Computed values

At the transition-state theory on HSE06-D3(BJ)//r2SCAN+rVV10 level, the reaction SiH2Cl* → SiH2* + Cl* (decomposition of an adsorbed fragment; the group's Cl moves to a surface Si atom that is three or more bonds from its site, and its Si atom bonds to a surface Si atom that is two bonds from its site) at the two atoms of one dimer (Si-SiH2Cl and Ge-Cl) on otherwise clean Si(001)-2×1 (2.36 nm² cell) (remark: r2SCAN+rVV10 missed its lab check on barriers; a state with two lone dangling bonds may have a lower, spin-polarized form; the reference surface relaxed to a lower form) shows a base-10 logarithm of the barrier-crossing rate constant in s⁻¹ at 400 °C of 7.7 and a base-10 logarithm of the barrier-crossing rate constant in s⁻¹ at 600 °C of 8.6.
According to transition-state theory on HSE06-D3(BJ)//r2SCAN+rVV10, the reaction O-Ta(OEt)4* + H2O → O-Ta(OH)(OEt)3* + EtOH (co-reactant's ligand exchange; following O-H* + Ta(OEt)5 → O-Ta(OEt)4* + EtOH; the grafted Ta is bonded to one O and one OH of the surface) on α-cristobalite SiO2(101) with 4.9 single silanols per nm² (1.63 nm² cell) (remark: r2SCAN+rVV10 missed its lab check on barriers; the products lie above the transition state) has a log10 of the rate constant (s⁻¹) for reaction from the adsorbed state at 100 °C of 9.8, a log10 of the rate constant (s⁻¹) for reaction from the adsorbed state at 200 °C of 10.3, a log10 of the rate constant (s⁻¹) for reaction from the adsorbed state at 300 °C of 10.6 and a log10 of the rate constant (s⁻¹) for reaction from the adsorbed state at 400 °C of 10.9.
At the transition-state theory on HSE06-D3(BJ)//r2SCAN+rVV10 level, the reaction O-H* + Si2Cl6 → O-Si(SiCl3)Cl2* + HCl (first ligand exchange; SiCl3 = trichlorosilyl) on Si(100)-(2×1), with one OH and one H on each dimer, and every OH on the same side of the row (1.18 nm² cell) (remark: r2SCAN+rVV10 missed its lab check on barriers; a higher saddle may lie on the way; a lower path may exist) shows a log10 of the rate constant (s⁻¹) for reaction from the adsorbed state at 300 °C of 7.8 and a log10 of the rate constant (s⁻¹) for reaction from the adsorbed state at 400 °C of 8.4.
According to transition-state theory on r2SCAN+rVV10, the reaction O-H* + AlCl3 → O-AlCl2* + HCl (first ligand exchange) on hydroxylated monoclinic ZrO2 (-111) with terminal OH, bridging OH and H2O densities of 2.3, 2.3 and 2.3 nm⁻² respectively (A_cell = 1.33 nm²) (remark: this method missed its lab check on barriers; a higher saddle may lie on the way; other bonds change too; the products lie above the transition state) has a log10 of the rate constant (s⁻¹) for reaction from the adsorbed state at 100 °C of -0.8, a log10 of the rate constant (s⁻¹) for reaction from the adsorbed state at 200 °C of 2.0, a log10 of the rate constant (s⁻¹) for reaction from the adsorbed state at 300 °C of 3.9 and a log10 of the rate constant (s⁻¹) for reaction from the adsorbed state at 400 °C of 5.2.
According to transition-state theory on RPBE//r2SCAN+rVV10, the reaction PCl2* → PCl* + Cl* (decomposition of an adsorbed fragment; the group's Cl moves to a surface Ge atom that is two bonds from its site, and its P atom bonds to a surface Ge atom that is bonded to its site) at neighbouring atoms of two dimers in one row (Ge-PCl2 and Ge-Cl) on otherwise uncovered germanium (001) surface with 2×1 periodicity (in-plane supercell area 2.56 nm²) (remark: r2SCAN+rVV10 missed its lab check on barriers; a spin crossing wasn't calculated) has a base-10 logarithm of the barrier-crossing rate constant in s⁻¹ at 300 °C of 7.3, a base-10 logarithm of the barrier-crossing rate constant in s⁻¹ at 400 °C of 8.1 and a base-10 logarithm of the barrier-crossing rate constant in s⁻¹ at 500 °C of 8.7.